| Formula | Space group | Case | Method | Surface energy [J/m²] |
|---|---|---|---|---|
| CuMg(SeO4)2 | P21/c | (001) surface, ending in O over O, Se, O and O | DFT-r2SCAN | 0.74 |
| Heusler Rh₂MnSn | - | (111)-oriented surface, half a layer of Mn termination above Rh | DFT-r2SCAN | 1.80 |
| purple plague (AuAl₂) | #225 | (110)-oriented surface, half a layer of AuAl₂ termination above AuAl₂ | DFT-r2SCAN | 1.38 |
| InP3 | R-3m | (01-12) surface, ending in In over P | DFT-r2SCAN | 0.77 |
| Sc₄TeSe | #11 | (101̄)-oriented surface, Te termination above Sc | DFT-r2SCAN | 0.65 |
| SmAuAl | Pnma | (001) surface, ending in Sm over Au | DFT-r2SCAN | 1.45 |
| NiAs-type BaO | #194 | (112̄4)-oriented surface, BaO termination above BaO | DFT-r2SCAN | 0.63 |
| UOSe | #129 | (103)-oriented surface, Se termination above U | DFT-r2SCAN | 0.76 |
| MnV₂O₆ | #15 | (100)-oriented surface, O termination above O, V and O | r2SCAN+U | 0.57 |
| PrPd₂Si₂ | #139 | (001)-oriented surface, half a layer of Pr termination above Si | DFT-r2SCAN | 1.64 |
| Sc₃RuSi₃ | #62 | (100)-oriented surface, Sc termination above RuSi | DFT-r2SCAN | 1.92 |
| Y₂IrO₆ | #14 | (010)-oriented surface, O termination above O and Y | DFT-r2SCAN | 1.05 |